Compound  Functional  Remark  Hopping diffusion barrier in the easiest direction [eV]
single Nb adatom on one-layer MoTe$_2$  rev-vdW-DF2  the same calculation in r2SCAN+rVV10 missed its lab check on barriers; a closer site of lower spin may have been missed; the adatom is metastable, as it's lower once it enters or rearranges the surface  0.566